Calculated properties

Al2BiO5 (Pnma, #62)
functional: r²SCAN+rVV10
atomic volume: 11 Å³/atom

FeNi$_{5}$Ge$_{3}$ (Pnma, No. 62)
functional: DFT (r2SCAN)
net spin moment: 0.0 μ_B/atom